With r2SCAN meta-GGA, we obtain for Tl2Cr2US6 [C2/m] an electron effective mass along [100] of 0.82 m_e and a m_e*[010] of 0.96 m_e.
Calculations on Mg4V2O9 [P-3c1, #165] with r2SCAN meta-GGA yield an electron effective mass in the ab plane of 10 m_e and an electron effective mass along c of 2.7 m_e.
Calculations on C6H5F [P43212, #96] with r²SCAN+rVV10 yield an electron effective mass in the ab plane of 2.4 m_e.
With r²SCAN+rVV10, we obtain for AgGa(IO3)4 [P-1, #2] an electron effective mass at 17° from [111] of 1.4 m_e, an electron effective mass m* along a direction tilted 17° from the reciprocal axis b* of 1.6 m_e and an electron effective mass at 10° from [10−1] of 2.8 m_e.
With r²SCAN+U+rVV10, we obtain for NH4FeBr3 [P1, #1] an electron effective mass at 3° from [1−10] of 3.9 m_e and an electron effective mass at 10° from [110] of 4.8 m_e.
Calculations on InGaGeF6 [P3m1, #156] with r²SCAN+rVV10 yield an electron effective mass in the ab plane of 1.1 m_e and an electron effective mass along c of 0.92 m_e.
Calculations on K3Ac3ZrS8 [R-3m, #166] with r²SCAN+rVV10 yield an electron effective mass in the ab plane of 0.60 m_e and an electron effective mass along c of 2.4 m_e.
With r2SCAN meta-GGA, we obtain for LaBTeO5 [Pbca, #61] an electron effective mass along [100] of 1.3 m_e, an electron effective mass along c of 3.0 m_e and a m_e*[010] of 4.6 m_e.
With r²SCAN+rVV10, we obtain for KLiCuBr3 [C2/m] a conduction-band effective mass at 6° from the c axis of 0.34 m_e, a m_e* at 6° from the (100) plane normal of 0.41 m_e and a m_e*[010] of 0.42 m_e.
With r2SCAN meta-GGA, we obtain for Cu3As4O6F6 [Cm, #8] an electron effective mass along [100] of 11 m_e, a m_e*[010] of 17 m_e and an electron effective mass perpendicular to the ab plane of 49 m_e.
With r²SCAN+rVV10, we obtain for C7H8O2S [P21/c, #14] a m_e*[010] of 5.3 m_e, a m_e* at 13° from the (100) plane normal of 7.0 m_e and a conduction-band effective mass at 13° from the c axis of 14 m_e.
Calculations on Bi2NiRuO6 [P21/c, #14] with r²SCAN+U yield a m_e*[010] of 5.1 m_e and an electron effective mass along [100] of 9.5 m_e.
With r2SCAN meta-GGA, we obtain for NaTi2SbO6 [P4mm, #99] an electron effective mass in the ab plane of 0.95 m_e.
With r²SCAN+rVV10, we obtain for C10H9NO4 [P-1, #2] an electron effective mass at 9° from [11−1] of 7.1 m_e, an electron effective mass at 17° from [1−10] of 12 m_e and an electron effective mass at 13° from [111] of 17 m_e.
Calculations on K4HgSb2 [R-3m, #166] with r²SCAN+rVV10 yield an electron effective mass in the ab plane of 0.35 m_e and an electron effective mass along c of 0.20 m_e.
With r²SCAN+U, we obtain for Cr2PaSbO8 [I-4m2, #119] an electron effective mass in the ab plane of 2.4 m_e and an electron effective mass along c of 0.48 m_e.
With r²SCAN+rVV10, we obtain for Pb2CdO2ICl [Cm] a m_e* (8° from [100]) of 0.35 m_e, a m_e*[010] of 0.41 m_e and a conduction-band effective mass at 8° from the normal to the (001) plane of 2.0 m_e.
Calculations on skippenite (Bi2TeSe2) [R-3m] with r²SCAN+rVV10 yield an electron effective mass in the ab plane of 0.13 m_e and an electron effective mass along c of 0.78 m_e.
Calculations on (C4H4N2)(C2I2F4) [P-1, #2] with r²SCAN+rVV10 yield a m_e* at 19° from the (100) plane normal of 5.6 m_e, an electron effective mass at 13° from [01−1] of 17 m_e and an electron effective mass at 15° from [011] of 27 m_e.
With r²SCAN+U+rVV10, we obtain for K2MnSnCl6 [P-1, #2] an electron effective mass m* along a direction tilted 10° from the reciprocal axis b* of 0.61 m_e, an electron effective mass at 7° from [10−1] of 1.2 m_e and an electron effective mass at 11° from [1−11] of 2.5 m_e.
With r²SCAN+rVV10, we obtain for RbBaAs [Pnma, #62] an electron effective mass along [100] of 0.19 m_e, a m_e*[010] of 0.29 m_e and an electron effective mass along c of 0.31 m_e.
With r2SCAN meta-GGA, we obtain for Na2GaBSe4 [I-4, #82] an electron effective mass in the ab plane of 0.27 m_e and an electron effective mass along c of 0.29 m_e.
Calculations on Li4SeS [I41/amd, #141] with r2SCAN meta-GGA yield an electron effective mass in the ab plane of 0.38 m_e and an electron effective mass along c of 0.41 m_e.
Calculations on Rb3Np3VS8 [R-3m] with r²SCAN+rVV10 yield an electron effective mass in the ab plane of 2.4 m_e.